[PET-OMAD-S (machine-learned potential)] PbSnCaSrTe4 (P2/m): enthalpy of mixing ΔH_mix from the P2/m end members SrCaSn2Te4 and SrCaPb2Te4 = -2.946 meV per atom